DFT results

Sr3Ga3SbSi2O14 (space group P321) by r²SCAN -> static dielectric constant 12.5
AgAl5Se8 (space group P-42m) by r²SCAN+rVV10 and r²SCAN (remark: signs depend on the cell's orientation) -> piezo coefficient d14 -5.0 pC/N, piezo coefficient d36 -4.1 pC/N
pyrochlore-type Pd2In2O7 by r²SCAN -> average vibrational frequency of the palladium atoms 278 cm^-1, average vibrational frequency of the indium atoms 151 cm^-1, average vibrational frequency of the oxygen atoms 482 cm^-1
Cu2CoSiS4 (space group I-42m), at 600 K by r²SCAN -> lattice thermal conductivity along the a axis 4.4 W/(m K), κ_L,b 4.4 W/(m K), lattice thermal conductivity along the c axis 3.5 W/(m K)
gamma-lead tetragermanate by r²SCAN -> high-frequency dielectric constant 3.69, ionic permittivity 10.4, optical index n 1.92, n_max − n_min 0.079, sub-bandgap reflectance 0.099, electronic polarizability α_e 20.1 Å³ per formula unit; vs experiment: PbGe4O9 (otjisumeite): refractive index = 1.92 (single crystal, at 589 nm, least principal value)
Mg2(BO3)F (space group Pnma, orthorhombic) by r²SCAN -> high-frequency dielectric constant 2.53, ionic permittivity 4.63, optical index n 1.59, n_max − n_min 0.057, sub-bandgap reflectance 0.052, electronic polarizability α_e 5.48 Å³ per formula unit
dysprosium oxytelluride (space group I4/mmm, tetragonal), holes by HSE -> maximum S²σ/τ at 300 K 34 ×10¹⁰ W/(m K² s), maximum S²σ/τ at 600 K 71 ×10¹⁰ W/(m K² s), maximum S²σ/τ at 900 K 110 ×10¹⁰ W/(m K² s)
Lu3TaO7 (space group P-1), electrons by HSE06 + spin-orbit coupling -> S (600 K, doping 1e+18 cm⁻³) -711 μV/K, S (600 K, doping 1e+19 cm⁻³) -513 μV/K, S (600 K, doping 1e+20 cm⁻³) -315 μV/K, S (600 K, doping 1e+21 cm⁻³) -127 μV/K
BCBF (space group Cm, monoclinic) by r²SCAN -> distance between the nearest boron and oxygen atoms 1.38 angstrom, distance between the nearest calcium and fluorine atoms 2.20 angstrom, distance between the nearest barium and oxygen atoms 2.68 angstrom, distance between the nearest barium and fluorine atoms 2.72 angstrom
bismuth metaphosphate (space group C222_1, orthorhombic), electrons by HSE06 + spin-orbit coupling -> S (900 K, doping 1e+18 cm⁻³) -777 μV/K, S (900 K, doping 1e+19 cm⁻³) -578 μV/K, S (900 K, doping 1e+20 cm⁻³) -380 μV/K, S (900 K, doping 1e+21 cm⁻³) -182 μV/K
Ta2Te (space group P4/nmm, tetragonal) by r²SCAN+rVV10 -> linear strain along a (%) per 1% increase in volume 0.12, percentage change in lattice constant c for a volume change of 1% 0.76
zinc titanium nitride (space group I-42d, tetragonal) by r²SCAN -> average self-force constant of Zn 136 N/m, average self-force constant of Ti 413 N/m, average self-force constant of N 252 N/m
KCu(CO3)F (space group Pmc21) by r²SCAN and HSE06 -> vibrational frequency with the highest IR intensity 1511 cm^-1, intensity of the strongest infrared line 940 km/mol, combined IR intensity of all vibrational modes 3862 km/mol, highest longitudinal-optic (LO) polar mode frequency 1592 cm^-1
BaAgB3S6 (space group Cc, monoclinic) by r²SCAN (remark: signs depend on the cell's orientation) -> SHG coefficient d11 -15.4 pm/V, SHG coefficient d12 7.27 pm/V, SHG coefficient d13 -2.81 pm/V, SHG coefficient d31 -2.20 pm/V, SHG coefficient d32 -1.47 pm/V, SHG coefficient d33 1.30 pm/V
calcium diazenide (space group I4/mmm, tetragonal) by r²SCAN -> vibrational Helmholtz free energy at 50 K 69 meV atom⁻¹, vibrational Helmholtz free energy at 100 K 67 meV atom⁻¹, vibrational Helmholtz free energy at 200 K 57 meV atom⁻¹, vibrational Helmholtz free energy at 298 K 39 meV atom⁻¹, vibrational Helmholtz free energy at 600 K -55 meV atom⁻¹, vibrational Helmholtz free energy at 1000 K -234 meV atom⁻¹
erbium oxyhydroxide (space group P2_1/m, monoclinic) by r²SCAN -> electron Fröhlich parameter α_e 2.35, polaron binding energy for electrons 150 meV, polaron effective mass m*_p (electron) 0.72 m0, hole Fröhlich coupling constant 4.68, polaron binding energy for holes 312 meV, mean longitudinal optical phonon energy 62 meV